1. Hf(OMe)4 adsorbed on amorphous SiO2 with 2.1 OSiMe3 and 2.1 OH per nm², coverage 0.69 per nm², intact: rev-vdW-DF2//r2SCAN+rVV10 (remark: not checked against measurements; one small patch, and a learned potential made the glass; counts from the monomer, though the vapour can be largely dimers; the surface is metastable, as it has a lower form; at best metastable, as a reacted form is lower in r2SCAN+rVV10) E_ads (negative for stable adsorption) -0.99 eV